Calculated properties

## K2PdO2 (Cmc2_1, no. 36), neutral vacant Pd site (Va(Pd)), 30-atom cell, from the pure elements
r2SCAN+D3(BJ) results
formation energy E_f: 2.54 eV